DFT results

| Crystal | Symmetry | System | Functional | Remark | Result |
|---|---|---|---|---|---|
| the gas-phase ion-pair formation e⁻ + GeBr3 → GeBr2⁺ + Br⁻ + e⁻ | - | - | ωB97M-V//ωB97X-D3(BJ) | not checked against measurements | 0 K thermochemical threshold energy 7.78 eV |
| gaseous W(SiMe3)F5 | - | name: pentafluoro(trimethylsilyl)tungsten | ωB97M-V without VV10//ωB97X-D3(BJ) | not checked against measurements | average static electronic dipole polarizability 16.6 Å3 |
| N segregant at the Ta-terminated Cu(111)/WC-type TaN(0001) coincidence interface | - | solute replacing the most open Cu atom, one per 0.66 nm², 4:3 surface-cell coincidence, 30° rotation, strain on TaN -0.6% and -0.6% | r²SCAN | not checked against measurements; an idealized interface, with no sites tried inside the TaN; the solute relaxes over 1 Å off that site | solute trapping energy relative to an interstitial site in bulk Cu, negative if trapped -2.42 eV |
| amorphous In-Ga-Zn-O (In:Ga:Zn = 1:3:6) | - | O atom (bonded to 2 Ga and 2 Zn; 3.15 Å from the defect) at an O vacancy holding one H (charge -1; as H on metal; the missing O was bonded to 1 Ga and 2 Zn; nearest metals Ga at 1.5 Å, Zn at 1.7 Å, Zn at 1.8 Å, Zn at 2.7 Å and Ga at 3.3 Å) | LAK on r2SCAN geometries | such values missed their lab check; a learned potential made the glass; metals trap two of the electrons, and in HSE06 such forms are almost never as stable as charge +1 | ¹⁷O C_Q 2.83 MHz |
| amorphous In-Ga-Zn-O (In:Ga:Zn = 5:1:6) | - | O atom (neighbours Ga at 1.86 Å (which has 4 O), Zn at 1.96 Å (4 O), In at 2.15 Å (5 O), Zn at 2.29 Å (4 O); 2.83 Å from the defect) at an O vacancy (charge +2; the missing O was bonded to 1 In, 1 Ga and 2 Zn; nearest metals In at 2.2 Å, Zn at 2.6 Å, Zn at 2.8 Å, Ga at 2.9 Å and Zn at 3.0 Å) | HSE06 ΔSCF on r2SCAN geometries | not checked against measurements; a learned potential made the glass; the structure isn't a minimum in HSE06; without the cell's charged background, about 0.2 eV higher per unit of positive charge | oxygen 1s core-level binding energy minus its mean value in the film without defects 0.78 eV |
| a single Co adatom on Rh(111) | - | unreacted with the surface | RPBE | the same calculation in r2SCAN+rVV10 missed its lab check | energy released on adsorbing a free atom from vacuum (positive if exothermic) 3.19 eV |
| surface dissociation step CH$_{3}$O* + * → HCHO* + H* on Al/Ir-terminated IrAl(110) | - | - | r2SCAN+rVV10//rev-vdW-DF2 | not checked against measurements | energy of reaction with all species adsorbed separately -0.05 eV |
| 4H-SiC | - | $\mathrm{Li_{Si}}$ center, 4H, Si(k) site, q = -3, defect concentration 1×10²⁰ cm⁻³, free-carrier scattering neglected, directionally averaged | r2SCAN + T-matrix and Boltzmann transport | this method missed its lab check on dopants that give free carriers; the defect's scattering is probably a little low | κ$_{ph}$ at T = 200 K 502 W m⁻¹ K⁻¹; κ$_{ph}$ at T = 400 K 194 W m⁻¹ K⁻¹; κ$_{ph}$ at T = 600 K 123 W m⁻¹ K⁻¹ |
| calcium-doped ZrO$_{2}$ in the polar Pca2_1 phase, Ca on 3.12% of cation sites with compensating V_O on 1.56% of O sites | - | (001) film, ε$_{xx}$ = ε$_{yy}$ = +2%, single SQS cell (Zr$_{31}$CaO$_{63}$) | DFT-LDA | not checked against measurements | calculated bandgap energy (counting any defect levels) 3.4 eV |
| methylated amorphous SiO$_{2}$ with 2.8 × 10¹⁴ Si-CH$_{3}$/cm² and 1.4 × 10¹⁴ OH/cm² (SiOCH model) | - | reaction C4H10O3P* + H2 → BuPO3H2 + H* at a full inhibitor layer of butylphosphonic acid (bound by BuPO3H2 + OH* → PC4H10O3* + H2O; 0.7 per nm²), 1.45 nm² periodic slab model | HSE06-D3(BJ)//r2SCAN+rVV10 | r2SCAN+rVV10 missed its lab check on layers' densities and losses; one patch of a glass that a learned potential made; the slab may have a lower form | activation energy from the adsorbed state 1.68 eV; ΔE$_{TS}$ (vs. separated reactants) 1.57 eV; reaction energy to the adsorbed products, relative to the separated reactants 0.91 eV; ΔE, separated reactants → separated products 1.64 eV; energy of desorption of the volatile product 0.73 eV |
| Re_Mo in free-standing monolayer 2H-MoS$_{2}$ | - | - | HSE | such sites, shapes and spins missed their lab check | Bader charge of Re for the defect in charge state -1 1.00 e |
| homogeneous gas reaction in which RhCl(PF₃) oxidatively adds H₂ to afford RhH₂Cl(PF₃) | - | - | PW6B95-D3(BJ) on a saddle from the learned potential OrbMol-v2 | not checked against measurements; DFT didn't confirm this saddle | saddle-point electronic energy relative to the reactant asymptote on the singlet PES (step 2 of 2) -84.5 kJ/mol |
| wurtzite CdS | P6$_{3}$mc | $\mathrm{B_{i}}$ center | HSE | a lower state may be missing; this method missed its lab check | E(+3/+1) - E$_{VBM}$ 1.48 eV; E$_{CBM}$ - E(+3/+1) 0.74 eV; E(+1/0) - E$_{VBM}$ 2.12 eV; E$_{CBM}$ - E(+1/0) 0.11 eV |
| Ge-doped t-ZrO$_{2}$ (P42/nmc) with 6.25% cation substitution and 1.56% of O sites vacant, the vacancies left uncompensated | - | fully relaxed, single Zr$_{30}$Ge$_{2}$O$_{63}$ SQS | r2SCAN+rVV10 | - | volume per cation site 33.52 Å3 |
| one vanadium atom on an unsupported 1T-phase PtSe$_{2}$ monolayer with one selenium vacancy on the upper side | - | - | RPBE on r2SCAN+rVV10 geometries | the same calculation in r2SCAN+rVV10 missed its lab check | transition-state energy for penetration relative to the free atom -2.00 eV; transition-state energy of through-layer migration, adatom on the pristine layer as reference 0.47 eV |
| MoO$_{2}$Cl$_{2}$(ads) → MoOCl$_{2}$(ads) + O(ads) on Mo(110) at an O precoverage of 6.2 nm⁻² | - | periodic surface cell of 1.12 square nanometres | optB88-vdW//rev-vdW-DF2 | the same calculation in rev-vdW-DF2 missed its lab check on clean surfaces' barriers; the layer rearranges into a higher form than its reference, and a lower one may exist; an adsorbed state may be short-lived | reverse E$_{a}$ relative to isolated adsorbed products 0.55 eV |
| interstitial C near the interface of SiO2 on 4H-SiC(11-20) | - | 0.9 Å into the amorphous SiO2 from interface 1, bonded to 1 C + 1 O at charge +2, bonded to 1 O at charge -2 | HSE | one site in one model; the defect moves or rebonds away from this site; its depth differs with its charge | total spin moment in charge state -2 0.00 Bohr magnetons; closest-neighbor bond length of the C atom, to O, charge state -2 1.124 Å; IAO atomic charge of C for the defect in charge state -2 0.21 e |
| BeTe | F-43m | extrinsic stacking fault on (111) | PBEsol on r2SCAN geometries | not checked against measurements | fault energy per unit area 10.9 mJ/m² |
| an extra Mo atom in amorphous Si4O5N2 | - | mean over cells' lowest sites | r²SCAN | not checked against measurements; a learned potential made the glass; inside a band | E(+3/+2) - E$_{VBM}$ -0.11 eV |
| a shorted capacitor of wurtzite AlN (0001) between Ag(111) electrodes | - | 8 cation planes thick, fcc Ag strained to fit the film, abrupt single-domain model, planes counted from the interface that the polarization points away from | r2SCAN+rVV10 | not checked against measurements; the electrode is strained by up to 5.3%; an electrode reconstructed | out-of-plane polar cation–anion displacement in cation layer 7 0.57 Å; out-of-plane polar cation–anion displacement in cation layer 8 0.60 Å |
| N dangling bond (backed by two Ga and one Al) near the interface of Si$_{3}$N$_{4}$ on the polar faces of Al$_{0.25}$Ga$_{0.75}$N | - | 0.8 Å into the Al0.25Ga0.75N from interface 2, the N face, (000-1), of Al0.25Ga0.75N against Si3N4, total charge 0, reaction: N• + H2 → N-H + H | LC-ωPBE | one path at one site in one model; the released atom ends up bonded, not free; not checked against measurements | formation energy of the initial state from the neutral dangling bond and gas-phase H$_{2}$ 0.15 eV; E$_{FS}$ − E(DB⁰) − E(H$_{2}$, gas) -0.23 eV; reaction energy ΔE$_{r}$ with non-interacting reactants and non-interacting products -0.43 eV |
| isolated neutral In–Ir atom pair | - | zero of energy at infinitely separated atoms, lowest electronic state obtained | scalar-relativistic ωB97M-V | not checked against measurements; lacks spin-orbit coupling, which matters here | interaction potential at an internuclear distance of 1.8 Å 6.926 eV; interaction potential at an internuclear distance of 2 Å 0.818 eV; interaction potential at an internuclear distance of 2.2 Å -1.497 eV; interaction potential at an internuclear distance of 2.4 Å -2.273 eV |
| P21/c monoclinic HfO$_{2}$ with 3.12% La and 3.12% Gd cation-site substitution and 1.56% compensating O-site vacancies | - | fully relaxed, single Hf$_{30}$LaGdO$_{63}$ SQS | r2SCAN+rVV10 | not checked against measurements | mean high-frequency relative permittivity 4.56 |
| Ni$_{5}$Al$_{3}$ intermetallic | Cmmm | off-center O on the Al site, the 2b Al site, with the a axis shorter than b | r²SCAN | - | defect relaxation volume (192-site supercell) -1.5 Å3; nearest defect atom–Al distance 1.80 Å; off-center displacement of the O defect atom 1.11 Å; Bader charge of the O defect atom -1.31 e |